formula  space group  experimental value  method  result
intermetallic Th4PaPt4Cd  P4/m  -  r2SCAN  shear elastic modulus 21.1 GPa; Young modulus 59.7 GPa
platinum monoxide  Pnma  PtO (tetragonal, P42/mmc): density 14.1 g/cm³ (298 K)  r2SCAN  crystal density 14.43 g/cm³; E_coh per atom 4.74 eV per atom